Calculated properties

formula & system & functional & remark & result \\
\hline
polar orthorhombic (Pca21) Hf$_{0.75}$Zr$_{0.25}$O$_2$ with Mg on 6.25% of the cation sites and compensating vacancies on 3.12% of the O sites & 0 GPa, Hf$_{23}$Zr$_7$Mg$_2$O$_{62}$ quasirandom supercell, single configuration & r2SCAN & - & mean static k value at fixed strain 22.1; clamped static relative permittivity along a (long axis) 19.3; static dielectric tensor component ε$_{22}$ at constant strain 23.1; ε$_{cc}$(0) at fixed strain, c being the polar axis 23.9 \\
monoclinic P21/c Hf$_{0.5}$Zr$_{0.5}$O$_2$ co-doped with Ba (6.25%) and W (6.25%) on the cation sublattice & 0 GPa, Hf$_{14}$Zr$_{14}$Ba$_2$W$_2$O$_{64}$ quasirandom supercell, single configuration & r2SCAN+rVV10 & - & mean static k value at fixed strain 23.6; lowest principal clamped static permittivity ε^S 18.5; intermediate principal value of the clamped static dielectric tensor 23.3; largest principal low-frequency dielectric constant, clamped (fixed strain) 29.2 \\
NaTaO$_3$ in its perovskite form & (110) film at +2% biaxial strain, space group Pna21, pseudocubic axes a ≤ b, single domain at 0 K and fixed strain & r2SCAN+rVV10 with PBEsol's Born charges and ε∞ & this method missed its lab check; functionals disagree on how polar it is; the cell is polar, so this may be a frozen ferroelectric's response; its force constants are noisier than usual; the soft mode is very sensitive to the pseudopotentials & isotropic average of the static dielectric tensor 156; static relative permittivity along the film normal 96.2; static dielectric tensor component ε$_{aa}$ 112; b-axis static k value 112; static dielectric tensor component ε$_{cc}$ 242 \\
t-phase ZrO$_2$ (space group P42/nmc) with 6.25 cation% Sn & film constrained in plane to the (001) net of the polar phase, biaxially strained by 0%, own lowest-energy orientation, alloy modeled by one Zr$_{30}$Sn$_2$O$_{64}$ SQS & r2SCAN+rVV10 & this method missed its lab check & mean static k value at fixed strain 55.0; static relative permittivity perpendicular to the film plane, strain held fixed, 4-fold axis lying in the plane 77.8; lowest principal clamped static permittivity ε^S 17.9; intermediate principal value of the clamped static dielectric tensor 62.4; largest principal low-frequency dielectric constant, clamped (fixed strain) 84.8 \\
a (101) superlattice of rutile TiO2 and GeO2 & 1 and 3 cation planes in turn, stress-free, space group P21/c, the ideal rutile cell's axes, single domain at 0 K and fixed strain & PBEsol & the same calculation in r2SCAN+rVV10 missed its lab check; undoped rutile TiO2 comes out much too soft & isotropic average of the static dielectric tensor 175; static k value (out of plane) 23.2; static dielectric tensor component ε$_{aa}$ 228; b-axis static k value 233; static dielectric tensor component ε$_{cc}$ 63.2 \\
t-Hf$_{0.5}$Zr$_{0.5}$O$_2$:Tb (P42/nmc) with 6.25% Tb on the cation sublattice and 1.56% charge-compensating V_O on the O sublattice & 0 GPa, Hf$_{15}$Zr$_{15}$Tb$_2$O$_{63}$ quasirandom supercell, single configuration & r2SCAN+rVV10 & this method missed its lab check; functionals disagree widely & mean static k value at fixed strain 47.2; lowest principal clamped static permittivity ε^S 20.9; intermediate principal value of the clamped static dielectric tensor 54.5; largest principal low-frequency dielectric constant, clamped (fixed strain) 66.3 \\
Mg-doped monoclinic Hf$_{0.5}$Zr$_{0.5}$O$_2$ (P21/c) with 3.12% of cation sites doped, charge-compensating O vacancies on 1.56% of O sites and uncompensated O vacancies on a further 1.56% & 0 GPa, Zr$_{16}$Hf$_{15}$MgO$_{62}$ quasirandom supercell, single configuration & LDA & not checked against measurements & mean static k value at fixed strain 18.3; orientationally averaged ε$_∞$ 5.27; lowest principal clamped static permittivity ε^S 15.1; intermediate principal value of the clamped static dielectric tensor 19.0; largest principal low-frequency dielectric constant, clamped (fixed strain) 20.7 \\
perovskite CaTiO3 with 4 La for Ca and 4 Sc for Ti in 8 formula units & one quasi-random cell, stress-free, space group P1, pseudocubic axes a ≤ b ≤ c, single domain at 0 K and fixed strain & PBEsol & the same calculation in r2SCAN+rVV10 missed its lab check; the perovskite cell's tilts and polarity may come from its cation order; functionals disagree over twofold along one direction; the cell is polar, so this may be a frozen ferroelectric's response; r2SCAN+rVV10 overestimates undoped CaTiO3's permittivity & isotropic average of the static dielectric tensor 56.9; static dielectric tensor component ε$_{aa}$ 60.0; b-axis static k value 66.9; static dielectric tensor component ε$_{cc}$ 43.7 \\
CaTiO$_3$–CaHfO$_3$ perovskite superlattice with (111) orientation & 2 and 2 cation planes in turn, stress-free, space group Pc, pseudocubic axes a ≤ b ≤ c, single domain at 0 K and fixed strain & r2SCAN+rVV10 with PBEsol's Born charges and ε∞ & this method missed its lab check; r2SCAN+rVV10 overestimates undoped CaTiO3's permittivity & isotropic average of the static dielectric tensor 64.9; static k value (out of plane) 52.4; static dielectric tensor component ε$_{aa}$ 70.0; b-axis static k value 62.3; static dielectric tensor component ε$_{cc}$ 62.3 \\
perovskite SrHfO3 with 1 La for Sr and 1 Na for Sr in 8 formula units & lowest arrangement found, stress-free, space group Pm, pseudocubic axes a ≤ b ≤ c, single domain at 0 K and fixed strain & LDA & the same calculation in r2SCAN+rVV10 missed its lab check & isotropic average of the static dielectric tensor 28.3; static dielectric tensor component ε$_{aa}$ 27.8; b-axis static k value 28.4; static dielectric tensor component ε$_{cc}$ 28.7 \\
tetragonal polymorph of HfO$_2$ (P42/nmc) with 6.25% of its cation sites taken by Ba and 6.25% by W & 0 GPa, Hf$_{28}$Ba$_2$W$_2$O$_{64}$ quasirandom supercell, single configuration & LDA & the same calculation in r2SCAN+rVV10 missed its lab check; the tetragonal cell is distorted, and is tetragonal only on average & mean static k value at fixed strain 38.4; lowest principal clamped static permittivity ε^S 24.5; intermediate principal value of the clamped static dielectric tensor 39.2; largest principal low-frequency dielectric constant, clamped (fixed strain) 51.6 \\
monoclinic P21/c HfO$_2$ co-doped with Ba (6.25%) and Nb (12.5%) on the cation sublattice & 0 GPa, Hf$_{26}$Nb$_4$Ba$_2$O$_{64}$ quasirandom supercell, single configuration & r2SCAN & - & mean static k value at fixed strain 20.9; lowest principal clamped static permittivity ε^S 16.7; intermediate principal value of the clamped static dielectric tensor 21.6; largest principal low-frequency dielectric constant, clamped (fixed strain) 24.5 \\